{"formula": "Mg3Co2O6 (magnesium cobalt oxide)", "sg": "C2/m", "case": "no spin", "xc": "DFT (r2SCAN)", "calculated lowest direct bandgap [eV]": 1.97}
{"formula": "BeP2N4 (beryllium phosphorus nitride)", "sg": "I-4", "case": "temperature: 300, doping: 19", "xc": "DFT (r2SCAN)", "Fermi surface complexity factor at a hole concentration of 10¹⁹ cm⁻³ and 300 K": 6.0, "p-type PF_max (300 K, τ = 10 fs) [μW/(cm K²)]": 32.6, "(S²σ)_max for hole doping along the highest-PF axis (CRTA, τ = 10 fs, T = 300 K) [μW/(cm K²)]": 40.2, "p-type power factor anisotropy at 300 K (best-axis peak over worst-axis value at the same doping)": 2.3}
{"formula": "Ca2ZnN2 (calcium zinc nitride)", "sg": "I4/mmm", "xc": "DFT (r2SCAN)", "remark": "without LO-TO splitting", "top zone-centre optical mode [cm⁻¹]": 690}
{"formula": "PrScCl6", "sg": "P-6", "xc": "r²SCAN+rVV10", "D_calc [g/cm³]": 3.46, "ΔE vs. competing phases [meV atom⁻¹]": 127}